Simulation summary

r2SCAN gives a dilute V solute in Pd7Se2 in P21/c (remark: it replaces Se; with a chemical potential of -0.8 eV for the replaced atom) an enthalpy of solution from the pure element of -0.63 eV.
r2SCAN gives an isolated Si solute atom in CsCl-type RhAl (remark: it replaces Al; with a chemical potential of -2.33 eV for the replaced atom) an enthalpy of solution from the pure element of -1.21 eV.
r2SCAN gives an isolated Mg solute atom in orthorhombic MnFe6Ga6 in Immm (remark: it replaces Mn; with a chemical potential of -0.52 eV for the replaced atom) an enthalpy of solution from the pure element of -0.35 eV.
r2SCAN predicts that an isolated Fe solute atom in rhombohedral Nb6Zn7 in R-3m (remark: it replaces Zn; with a chemical potential of -0.38 eV for the replaced atom) has an enthalpy of solution from the pure element of 0.34 eV.
r2SCAN predicts that an isolated Cu solute atom in cubic Mn23C6 in Fm-3m (remark: it replaces Mn; with a chemical potential of -0.07 eV for the replaced atom) has an enthalpy of solution from the pure element of -0.51 eV.
r2SCAN predicts that an isolated Al solute atom in hexagonal Ni2P in P-62m (remark: it replaces P; with a chemical potential of -0.6 eV for the replaced atom) has an enthalpy of solution from the pure element of -0.62 eV.
r2SCAN gives an isolated Hf solute atom in ε-Cu3Sn in Pmmn (remark: it replaces Sn; with a chemical potential of 0.0 eV for the replaced atom) an enthalpy of solution from the pure element of -0.13 eV.
r2SCAN gives a dilute N-for-B substitution (N_B) in orthorhombic TaNiB2 in Pnma (remark: with a chemical potential of -0.69 eV for the replaced atom) an enthalpy of solution from the pure element of 1.90 eV.
r2SCAN gives a dilute Al solute in NiRhP in P4/nmm (remark: it replaces P; with a chemical potential of -1.65 eV for the replaced atom) an enthalpy of solution from the pure element of -1.26 eV.
r2SCAN predicts that an isolated Rh solute atom in orthorhombic Sc4GeS2 in Cmcm (remark: it replaces Ge; with a chemical potential of -2.45 eV for the replaced atom) has an enthalpy of solution from the pure element of -1.86 eV.
r2SCAN gives an isolated Mn solute atom in hexagonal Mo15S19 in P6_3/m (remark: it replaces S; with a chemical potential of -1.47 eV for the replaced atom) an enthalpy of solution from the pure element of -0.09 eV.
r2SCAN gives an isolated Rh solute atom in trigonal Co2AlSi2 in P-3m1 (remark: it replaces Co; with a chemical potential of -0.8 eV for the replaced atom) an enthalpy of solution from the pure element of -1.21 eV.
r2SCAN predicts that an isolated Si solute atom in rhombohedral SrRuO3 in R-3c (remark: it replaces Ru; with a chemical potential of -1.2 eV for the replaced atom) has an enthalpy of solution from the pure element of -5.56 eV.
r2SCAN predicts that a dilute Mn solute in Ce3In in Pm-3m (remark: it replaces In; with a chemical potential of -1.36 eV for the replaced atom) has an enthalpy of solution from the pure element of 0.45 eV.
r2SCAN predicts that an isolated Cu solute atom in orthorhombic Mn3Sn2 in Pnma (remark: it replaces Mn; with a chemical potential of -0.1 eV for the replaced atom) has an enthalpy of solution from the pure element of 0.03 eV.
r2SCAN predicts that an isolated Co solute atom in cubic Ta3Al2C in P4_132 (remark: it replaces Al; with a chemical potential of -0.42 eV for the replaced atom) has an enthalpy of solution from the pure element of -0.17 eV.
r2SCAN predicts that a dilute Rh solute in Pd3Si in Pnma (remark: it replaces Pd; with a chemical potential of -0.38 eV for the replaced atom) has an enthalpy of solution from the pure element of -0.19 eV.
r2SCAN gives a dilute Si solute in orthorhombic CoSe2 in Pnnm (remark: it replaces Se; with a chemical potential of -0.32 eV for the replaced atom) an enthalpy of solution from the pure element of 0.11 eV.
r2SCAN gives a dilute Ba solute in ThSi2-type YSi2 in I41/amd (remark: it replaces Y; with a chemical potential of -1.93 eV for the replaced atom) an enthalpy of solution from the pure element of -0.63 eV.
r2SCAN predicts that a dilute Cu solute in B2 FeRh in Pm-3m (remark: it replaces Fe; with a chemical potential of -0.46 eV for the replaced atom) has an enthalpy of solution from the pure element of -0.47 eV.
r2SCAN predicts that an isolated Nb solute atom in hcp Hf in P6_3/mmc (remark: it replaces Hf) has an enthalpy of solution from the pure element of 0.59 eV, a dissolution energy at saturation of 0.59 eV and a volume change ΔV of -4.1 Å³ per solute atom.
r2SCAN predicts that a dilute N-for-C substitution (N_C) in hexagonal Ti3AlC2 in P6_3/mmc (remark: with a chemical potential of -1.88 eV for the replaced atom) has an enthalpy of solution from the pure element of -4.07 eV.
r²SCAN+rVV10 predicts that an isolated Ru solute atom in stannite-type Cu2HgSnTe4 (remark: it replaces Sn; with a chemical potential of -0.5 eV for the replaced atom) has an enthalpy of solution from the pure element of 0.93 eV.
r2SCAN gives an isolated Co solute atom in theta-TaN (remark: it replaces Ta; with a chemical potential of -1.59 eV for the replaced atom) an enthalpy of solution from the pure element of 2.01 eV.
r2SCAN predicts that a dilute Sc solute in fluorite-type CoSi2 in Fm-3m (remark: it replaces Si; with a chemical potential of -0.25 eV for the replaced atom) has an enthalpy of solution from the pure element of 0.44 eV.
r2SCAN gives an isolated Rh solute atom in β-Mn3Al9Si (remark: it replaces Mn; with a chemical potential of -1.02 eV for the replaced atom) an enthalpy of solution from the pure element of -2.39 eV.
r2SCAN gives a dilute Ga solute in TiCoSi in Pnma (remark: it replaces Si; with a chemical potential of -1.37 eV for the replaced atom) an enthalpy of solution from the pure element of -0.08 eV.
r2SCAN predicts that an isolated Ba solute atom in A15 V3Si (remark: it replaces Si; with a chemical potential of -1.87 eV for the replaced atom) has an enthalpy of solution from the pure element of 4.82 eV.
r²SCAN+rVV10 gives an isolated W solute atom in orthorhombic HfTe5 in Cmcm (remark: it replaces Hf; with a chemical potential of -3.02 eV for the replaced atom) an enthalpy of solution from the pure element of 0.90 eV.
r2SCAN predicts that a dilute Al solute in YCu6O8 in Fm-3m (remark: it replaces Y; with a chemical potential of -8.09 eV for the replaced atom) has an enthalpy of solution from the pure element of -5.18 eV.
r2SCAN predicts that an isolated Mn solute atom in cubic Ti3AlC4 in Pm-3m (remark: it replaces Al; with a chemical potential of -0.39 eV for the replaced atom) has an enthalpy of solution from the pure element of -1.47 eV.
r2SCAN gives a dilute Al solute in Ru3IrO8 in Immm (remark: it replaces Ru; with a chemical potential of -1.38 eV for the replaced atom) an enthalpy of solution from the pure element of -6.01 eV.